DFT results

crystal & case & theory & remark & result \\
\hline
amorphous indium gallium zinc oxide with an atomic ratio of In:Ga:Zn = 1:1:2 & O atom (bonded to 1 Ga and 2 Zn; 2.86 Å from the defect) at an O vacancy holding two H (charge 0; as two H on metals; the missing O was bonded to 2 In and 2 Zn; nearest metals Zn at 1.8 Å, In at 2.2 Å, In at 2.4 Å, Zn at 3.0 Å and Ga at 3.4 Å) & HSE06 on r2SCAN geometries & such values missed their lab check; a learned potential made the glass & NQCC C_Q for ¹⁷O 5.30 MHz \\
a-InGaZnO$_4$ (cooling rate 3 K/ps) & O atom (bonded to 2 In and 1 Ga; 3.36 Å from the defect) (the higher in coupling of 2 such) at interstitial H (charge +1; as a hydroxyl; nearest metals Zn at 2.4 Å, Zn at 2.4 Å, In at 2.5 Å, Ga at 2.6 Å and Ga at 2.9 Å) & HSE06 on r2SCAN geometries & such values missed their lab check; a learned potential made the glass; includes a lasting rearrangement of the glass & NQCC C_Q for ¹⁷O 4.96 MHz \\
amorphous InZnO_x (In/Zn = 1/3) & O atom (bonded to 2 In and 2 Zn at 1.95 to 2.20 Å), defect-free, quenched sample 1 & r2SCAN with semicore states & such values missed their lab check; a learned potential made the glass & NQCC C_Q for ¹⁷O 2.84 MHz \\
amorphous indium gallium zinc oxide with an atomic ratio of In:Ga:Zn = 2:2:1 & O atom (bonded to 2 In and 2 Zn; 3.61 Å from the defect) at interstitial H (charge -1; as a hydroxyl; nearest metals Zn at 2.5 Å, Ga at 2.5 Å, In at 2.8 Å, Zn at 2.8 Å and In at 3.0 Å) & r2SCAN meta-GGA & such values missed their lab check; a learned potential made the glass; metals trap two of the electrons, and in HSE06 such forms are almost never as stable as charge +1 & NQCC C_Q for ¹⁷O 1.83 MHz; η (EFG) 0.17 \\